As dangling bond (backed by one Al, one Ga and one In) with added H near the interface of Al2O3 on As-terminated In0.5Ga0.5As(001), 1.1 Å into the In0.5Ga0.5As from interface 1, the upper As-terminated (001) face of In0.5Ga0.5As against Al2O3 | r2SCAN (remark: one site in one model; shallow levels aren't counted; a lower structure may be missing) | charge state stable throughout the band gap of In0.5Ga0.5As 0.00 e